Simulation summary

HSE06 gives Tl2Si2O7 [C2/m] a magnetization M of 0.00 Bohr magnetons per atom.

r²SCAN with independent particles and HSE06's gap, at long wavelengths predicts that K1 O4 Rb1 W1 [C2/m] (gap: HSE06, wavelength: 589, thickness: 500) has an index of refraction n(λ → ∞) at the independent-particle level of 1.70 and a long-wavelength birefringence in the independent-particle approximation of 0.014.